DFT results

ScPt2Cd [Fm-3m]
functional: r2SCAN
volume per atom: 17.3 A^3/atom

B2 MgRh
functional: RPA on RPBE's orbitals, for r2SCAN+rVV10's lowest face
surface energy γ (RPA): 1.85 J m⁻²

Y2ZnGa2O7 [Pnnm]
functional: r2SCAN
static dielectric constant ε_0: 13.1

K2CdSnO4 [I-4]
functional: r2SCAN
net spin moment: 0.00 μB per atom

antifluorite Mg2Ge [Fm-3m]
functional: SCAN
net spin moment: 0.00 μB per atom

NaMg2InTe4 [I-42m]
functional: r2SCAN+rVV10
bulk modulus B_0: 32 GPa

Mg7Nb18O36 [Pm]
functional: PBEsol
bulk modulus B_0: 133 GPa

Ti5Pd25Te8 [I4/m]
functional: PBEsol
volume per atom: 19.4 A^3/atom

4H-SiC [P63mc]
functional: r2SCAN+rVV10
net spin moment: 0.00 μB per atom

Li7Ag2As3 [P6_3/mcm]
functional: r2SCAN+rVV10
net spin moment: 0.00 μB per atom

V4Se3S [P-6m2]
functional: r2SCAN
largest local moment: 2.38 Bohr magnetons
saturation magnetisation μ_0M_s: 0.00 T
energy change from FM to the most stable non-FM ordering: -263 meV per magnetic atom

Ti3PtC2 [P6_3/mmc]
functional: r2SCAN
density ρ: 8.27 g/cc
E_coh per atom: 6.79 eV/atom
Fermi-level density of states: 0.58 per eV per atom

NaCrF6 [R-3]
functional: r2SCAN+U
bulk modulus B_0: 10 GPa

Zr2NS2 [P-3m1]
functional: r2SCAN
volume per atom: 18.4 A^3/atom

(211)-oriented ordered Ba0.5Sr0.5TiO3 surface [Fm-3m]
functional: r2SCAN
ionisation energy: 6.36 eV

MgHf7C4N4 [R3m]
functional: LDA
density ρ: 12.42 g/cc
energy relative to competing phases: 59 meV atom⁻¹
Fermi-level density of states: 0.14 per eV per atom